Simulation summary

CSi₄ (C2/m), (010)-oriented surface, 7.0 Å film by r2SCAN → work function 4.7 eV
ZrSnS₂Se₂ (P2/m), 2D sheet, 2 layers by PBE+D3(BJ) → cleavage energy 0.4 J/m²
ordered Ge₀.₂₅Si₀.₇₅ (P3m1), V_Si⁰ center (next to 3 Ge and 1 Si), 36-atom cell by PBE (remark: doubtful) → net spin moment of the cell 0.500 μB, largest spin moment on one atom 0.102 μB
NaSbO₂ (sodium antimonite) (C2/c), (001)-oriented surface, 8.7 Å film by TPSS → ionization energy 4.6 eV